DFT results

a mean-field microkinetic model on optB88-vdW//rev-vdW-DF2 (worse than guessing on published processes) run on thermal ALD of Ir on Ir(111) using sequential pulses of Ir(acac)3, O₂ and CH₃OH, doses: 10 Pa for 2 s then 100 Pa for 10 s then 100 Pa for 10 s, with 5 s purges, acac: acetylacetonate (remark: this model missed its lab check; the model has no sink for the precursor's carbon, so any that stays limits growth; no growth of Ir; that may be false, as this functional puts deposition too far uphill) finished: net GPC (Ir, 200 °C) = 0.011 atoms/nm², net GPC (Ir, 300 °C) = -0.0053 atoms/nm²
a mean-field microkinetic model on r²SCAN+rVV10//rev-vdW-DF2 (worse than guessing on published processes) run on thermal ALD of IrSi on Si-terminated IrSi(011) (axes b < a < c) from Ir(acac)(CO)2, then SiH4, doses: 10 Pa for 2 s then 100 Pa for 10 s, with 5 s purges, acac: acetylacetonate (remark: this model missed its lab check; growth from the precursor alone may be false; the precursor already loosens a ligand as it lands; the model has no sink for the precursor's carbon, so any that stays limits growth; saturation is unsure, as dense layers rebuild the surface; self-limited growth, off the film's composition, with solid SiO2 favoured) finished: net GPC (Ir, 300 °C) = 0.75 atoms/nm², net GPC (Si, 300 °C) = 1.2 atoms/nm², net GPC (Ir, 400 °C) = 14 atoms/nm², net GPC (Si, 400 °C) = 24 atoms/nm²